Q: What does r²SCAN give for the (100) surface of Na2UTe2O10 [C2/m] (ending in Na over O)?
A: The shift of the outer Na atoms toward the vacuum, relative to the slab midplane is -0.40 angstrom.

Q: What does r²SCAN give for the Ti3C2N(001) surface [Immm] (outermost layer half a plane of TiN, subsurface TiC)?
A: The shift of the outer Ti atoms toward the vacuum, relative to the slab midplane is -0.22 angstrom and the shift of the outer N atoms toward the vacuum, relative to the slab midplane is -0.13 angstrom.

Task: estimate the r²SCAN result for the Ti3Ga2Al(110) surface [Cmmm] (outermost layer half a plane of Al, subsurface Ti).
Answer: shift of the outer Al atoms toward the vacuum, relative to the slab midplane -0.10 angstrom

Task: estimate the r²SCAN result for the BaCa4Cu2N4(100) surface [P4/ncc] (outermost layer half a plane of Ba, subsurface CaN).
Answer: shift of the outer Ba atoms toward the vacuum, relative to the slab midplane -0.09 angstrom

Q: What does r²SCAN give for the YbHCl(001) surface [P4/nmm] (outermost layer Cl, subsurface Yb)?
A: The shift of the outer Cl atoms toward the vacuum, relative to the slab midplane is 0.08 angstrom.

Q: What does r²SCAN give for the Y6Mg5Bi(100) surface [Immm] (outermost layer Y6Mg5Bi, subsurface Y6Mg5Bi)?
A: The shift of the outer Y atoms toward the vacuum, relative to the slab midplane is -0.15 angstrom and the shift of the outer Bi atoms toward the vacuum, relative to the slab midplane is 0.18 angstrom.

Task: estimate the r2SCAN+rVV10 result for the (102) surface of příbramite (CuSbSe2) [Pnma] (ending in Se over 2 Cu).
Answer: shift of the outer Se atoms toward the vacuum, relative to the slab midplane 0.10 angstrom

Task: estimate the r²SCAN result for the triclinic RbNbO3(010) surface (outermost layer half a plane of Rb, subsurface O).
Answer: shift of the outer Rb atoms toward the vacuum, relative to the slab midplane 0.12 angstrom

Task: estimate the r2SCAN+rVV10 result for the NaOH(11-1) surface [P2_1/m] (outermost layer O, subsurface NaH).
Answer: shift of the outer O atoms toward the vacuum, relative to the slab midplane -0.04 angstrom

Task: estimate the r²SCAN result for the BaLa2ZnS5(102) surface [I4/mcm] (outermost layer La, subsurface S).
Answer: shift of the outer La atoms toward the vacuum, relative to the slab midplane -0.34 angstrom

Task: estimate the r2SCAN+U result for the (01-12) surface of MnPtF6 [R-3] (ending in F over 2 F).
Answer: shift of the outer F atoms toward the vacuum, relative to the slab midplane 0.02 angstrom

Q: What does r2SCAN+rVV10 give for the La4N2Se3(110) surface [C2/c] (outermost layer LaN, subsurface Se)?
A: The shift of the outer La atoms toward the vacuum, relative to the slab midplane is 0.04 angstrom and the shift of the outer N atoms toward the vacuum, relative to the slab midplane is -0.37 angstrom.